Q: What does r2SCAN+rVV10 give for a neutral Pb atom on Si's site in clean Si(001)-(2×1) whose top two atomic layers are Ge (cell cross-section 2.36 nm² parallel to the surface) (remark: this method missed its lab check; includes a rearrangement of the surface)?
A: The E(layer 3, under a dimer row) − E(layer 9) is -0.48 eV.